- Co at the Σ9 (221)[1-10] symmetric tilt grain boundary in fcc Rh, substituting for Rh, 4.62 solute atoms per nm²: PBEsol magnetic moment of the Co solute 1.56 μB